crystal	symmetry	case	theory	remark	local magnetic moment on the Ti atom in charge state +1, within its PAW sphere [μB]
InAl3As4	P-43m	interstitial Ti, an ordered alloy	r²SCAN	the spin is unsure; a lower state may be missing	1.86